single-layer MoSe$_2$ capped with one H-WSTe layer (Te-W-S, S outermost) in AbA-CaC stacking order, stacking written from the bottom layer up, anion sites capitalized, lattice mismatch fully accommodated by strain / optB86b-vdW (remark: not checked against measurements) / E$_{VBM}$ − E$_{vac}$ (top side) -5.960 eV / conduction band minimum relative to the top vacuum level -5.277 eV
4-layer stack of BN in Ab Ca Ab Bc stacking, anion positions in capital letters, lowest atomic plane first / HSE06 on r2SCAN+rVV10 geometries (remark: not checked against measurements) / valence band maximum with respect to the top-side vacuum level, at 0.95 of the Γ→K distance -6.438 eV / share of the VBM partial charge density in layer 1 from the bottom 16 % / share of the VBM partial charge density in layer 2 from the bottom 76 % / share of the VBM partial charge density in layer 3 from the bottom 8 % / share of the VBM partial charge density in layer 4 from the bottom 0.00 % / E$_{CBM}$(M) − E$_{vac}$ (top side) -0.835 eV
a parallel bilayer of InSe in AbbA BccB stacking, under a vertical pressure of 2 GPa, sites lettered from the bottom, anions in capitals / LDA (remark: not checked against measurements) / E$_{VBM}$ − E$_{vac}$ (top side) -5.683 eV / conduction band minimum relative to the top vacuum level -4.723 eV
van der Waals stack of 5 MoS$_2$ sheets in the order AbA, BaB, AcA, BaB, AbA, anion positions in capital letters, lowest atomic plane first / optB86b-vdW (remark: not checked against measurements) / E$_{VBM}$ − E$_{vac}$ (top side) -5.480 eV / conduction band minimum relative to the top vacuum level -4.511 eV